Calculated properties

compound  symmetry  method  remark  formation energy from the elements [eV per atom]
Ga2NP  P-3m1  DFT (LDA)  -  0.00
AgGaHf2O6  P4/mmm  MACE-MPA-0 (machine-learned potential)  -  -2.21
ordered Zr0.5Ti0.5I4  P2  MS2  doubtful: it includes the strain energy of another functional's geometry  -0.98
Sb2TaOsO8  I-4  DFT-PBE  -  -1.43